First-principles data

Formula  Functional  Remark  Result
Pnma Pt2Ge3(100) on P63mc CdS(10-10)  r²SCAN+rVV10  this method failed a lab check: work of separation  W_sep 0.87 J/m2
tetragonal NbP(001) grown on cubic InSb(100)  r²SCAN+rVV10  this method failed a lab check: work of separation  W_sep 1.45 J/m2
tetragonal HgI₂(001) grown on HfO₂(001) [Pbca]  r²SCAN+rVV10  -  W_sep 0.35 J/m2; shortest nearest-neighbour distance across the interface 2.83 Å; interface dipole potential -0.93 eV
Imma Zn2SnO4(001) [spinel (100)] on Fm-3m SnF3(100)  r²SCAN+rVV10  -  W_sep 0.99 J/m2; interface dipole potential -0.79 eV
tetragonal SrHBr(001) grown on cubic C(111)  r²SCAN+rVV10  -  W_sep 0.36 J/m2; shortest nearest-neighbour distance across the interface 3.34 Å
F-43m SiC(111)B on P21/m V2O5(001)  r²SCAN+rVV10  -  W_sep 1.30 J/m2; shortest nearest-neighbour distance across the interface 1.61 Å; interface dipole potential -2.26 eV
I41md NbAs(001) on P21 HfZrO4(001) [ferroelectric hafnia (100)]  r²SCAN+rVV10  this method failed a lab check: work of separation  W_sep 1.61 J/m2
cubic LiGa(100) grown on cubic SiC₂N₄(100)  r²SCAN+rVV10  this method failed a lab check: work of separation  W_sep 0.71 J/m2
C2/m NbAs2(10-1) on P-62m TaN(10-10)  r²SCAN+rVV10  -  W_sep 2.06 J/m2; shortest nearest-neighbour distance across the interface 2.51 Å; ΔΦ (NbAs₂ relative to TaN) 0.60 eV
film of Mo(110) on AlPO₄(10−12)  r²SCAN+rVV10  this method failed a lab check: a work of adhesion's change between two substrates  W_sep 1.26 J/m2; interfacial work of adhesion (bounded above by 2γ of the metal) 1.26 J/m2; contact angle 129 deg
C2/m Sr2Ru3O10(110) on Fdd2 Ba3P4(100)  r²SCAN+rVV10  this method failed a lab check: work of separation  W_sep 3.13 J/m2
tetragonal TaP(001) grown on cubic HfB₁₂(100)  r²SCAN+rVV10  the work of separation and contact potential missed their lab checks  W_sep 3.15 J/m2; ΔΦ (TaP relative to HfB₁₂) -0.30 eV
film of Pb(111) on AlPO₄(10−12)  r²SCAN+rVV10  this method failed a lab check: a work of adhesion's change between two substrates  W_sep 0.24 J/m2; interfacial work of adhesion (bounded above by 2γ of the metal) 0.24 J/m2; contact angle 118 deg
trigonal GeO₂(10-11) grown on rhombohedral B(11-20)  r²SCAN+rVV10  -  W_sep 2.58 J/m2; interface dipole potential 0.25 eV
P63/mmc Ru(10-11) on P3221 SiO2(10-10)  r²SCAN+rVV10  this method failed a lab check: work of separation  W_sep 1.93 J/m2
Fd-3m PrMg2(110) on Ia-3d Y3Al5O12(110)  r²SCAN+rVV10  this method failed a lab check: work of separation  W_sep 2.13 J/m2
P21/c La2Si2O7(001) on I-42d CdGeAs2(110)  r²SCAN+rVV10  -  W_sep 0.46 J/m2
monoclinic ScAl₃N₄(010) [wurtzite (11-20)] grown on cubic Si(111)  r²SCAN+rVV10  -  W_sep 1.91 J/m2; interface dipole potential -1.70 eV
film of Bi(0001) on ThO₂(110)  r²SCAN+rVV10  this method failed a lab check: a work of adhesion's change between two substrates  W_sep 0.48 J/m2; interfacial work of adhesion (bounded above by 2γ of the metal) 0.48 J/m2; contact angle 69 deg
6H SiC(0001)B grown on trigonal Hf₂N₂S(0001)  r²SCAN+rVV10  -  W_sep 1.42 J/m2; shortest nearest-neighbour distance across the interface 1.75 Å; interface dipole potential 0.67 eV
Immm Li2PdO2(001) on P3121 GeO2(10-10)  r²SCAN+rVV10  -  W_sep 1.01 J/m2; shortest nearest-neighbour distance across the interface 1.74 Å; interface dipole potential -1.03 eV
orthorhombic CaNb₂O₄(010) grown on trigonal GeO₂(10-10)  r²SCAN+rVV10  -  W_sep 1.59 J/m2; shortest nearest-neighbour distance across the interface 1.84 Å; interface dipole potential -2.57 eV
hexagonal TaB₂(0001) grown on orthorhombic PdF₄(100)  r²SCAN+rVV10  this method failed a lab check: work of separation  W_sep 6.35 J/m2
TaN(10-10) [P-62m] grown on rhombohedral TlBiS₂(01-12)  r²SCAN+rVV10  this method failed a lab check: work of separation  W_sep 2.03 J/m2